Formula	System	Method	Remark	Newly formed Si–Si bond length in the product (shorter of two) [angstrom]	Bond length r(Si–Si) in the reaction product (longer of two bonds created) [angstrom]
clean Si(001)-(2×1) surface	reaction SiCl2(g) → SiCl2* (addition to dangling bonds; the Si atom bridges the two sites) at neighbouring atoms of two dimers in one row (bare Si and bare Si), 2.36 nm² cell	r²SCAN+rVV10	a state with two lone dangling bonds may have a lower, spin-polarized form	2.40	2.42